First-principles data

optPBE-vdW predicts that the $\mathrm{Ti_{In}}$ defect in 2H-indium(III) arsenide (1 in every 18 substituted) (remark: doubtful: the moment doesn't fit the electron count, so bands are partly filled on this k-mesh) has a computed energy gap between occupied and unoccupied states of 0.000 eV.
r2SCAN meta-GGA gives a (010)-oriented monoclinic AsSc$_{4}$Te$_{4}$ surface (#12) (thickness t = 6.0 Å) a surface energy per unit area of 0.84 J/m2.
r2SCAN+D3(BJ) predicts that TaAu (P4/mmm) has a DOS within ~0.2 eV of E$_{F}$ of 0.602 states/eV per atom and a Fermi-surface average of v$_{F}$ of 6.789 10⁵ m/s.
EV93 gives a (100)-oriented tetragonal Cd$_{4}$Se$_{5}$Sn surface (#139) (thickness t = 6.0 Å) a work function of 4.02 eV.
Stillinger-Weber (force field) gives monoclinic Cd$_{2}$Hg$_{2}$S$_{7}$SeZn$_{4}$ (#6) a G$_{Hill}$ of 32.18 GPa, a VRH-averaged elastic modulus E of 84.72 GPa, a highest zone-center phonon frequency of the computed cell of 446.5 cm^-1, a ΔH$_{mix}$ relative to CdHgZn$_{2}$S$_{4}$ (R3m) and CdHgZn$_{2}$Se$_{4}$ (R3m) of 1.212 meV per atom, a polycrystalline Poisson's ratio ν (Hill average) of 0.316 and a longitudinal acoustic velocity (polycrystalline average) of 4.688 km s⁻¹.
SCAN+rVV10 predicts that a sheet of trigonal scandium(III) selenide (Sc$_{2}$Se$_{3}$) (#164) (number of layers: 1) has a VBM depth below vacuum of 6.69 eV.
DFT (PBEsol) gives the (10-10) surface of Zr2Ni4ZnAl (P-3m1) (3.5 Å film) a work function of 3.73 eV.
PBEsol0 predicts that Pb substituting for Ge (site 4 of 12) in Ge3Si (R3m) (1 in 36) has a computed largest energy gap near the Fermi level of 1.488 eV and a computed energy gap between occupied and unoccupied states of 1.488 eV.
DFT-LDA predicts that the $\mathrm{Pt_{Bi}}^{0}$ defect in tetragonal BiInPt$_{5}$ (#123) (periodic cell with 28 atoms) has a DOS within ~0.4 eV of E$_{F}$ of 0.633 states/eV per atom.
r2SCAN meta-GGA gives a sheet of monoclinic GaInSe$_{3}$ (#12) (number of layers: 1) (remark: doubtful) an average electron effective mass of 0.28 m_e.
HISS gives In2Sn3S7 (P21/m) a computed largest energy gap near the Fermi level of 1.218 eV and a computed energy gap between occupied and unoccupied states of 1.218 eV.
r2SCAN meta-GGA gives the $\mathrm{Mn_{Co}}$ defect (site 7 of 7) in trigonal Co$_{7}$Fe$_{5}$ (#156) (Mn doping level: 4.76%) a unit cell dimension a of 2.488 Å, a unit-cell parameter c of 25.46 Å, a mean distance between the dopant and its 12 nearest neighbours of 2.560 Å and a relative change in volume per atom of 0.505 %.